Simulation summary

TASK gives near-interface O vacancy in HfO2/GaAs(110) (a-HfO2 region, 4.2 Å from interface 1 (top face of GaAs(110) facing HfO2), 4-fold coordinated to Hf) (remark: one site in one model; one charge is only metastable; the defect moves or rebonds away from this site; not converged with the cell's size; a lower structure may be missing; the same calculation in HSE06 missed its lab check) a +2/+1 trap level above the GaAs valence band edge of 2.72 eV.

hybrid DFT (HSE06) gives a near-interface arsenic vacancy in the Al2O3/Ga-terminated GaAs(001) stack (interface 1 (cation-terminated upper (001) face of GaAs under Al2O3), 1.7 Å into GaAs) (remark: one site in one model; the defect moves or rebonds away from this site; includes a wider rearrangement of the stack; this method missed its lab check) a -1/-3 trap level above the GaAs valence band edge of 1.05 eV.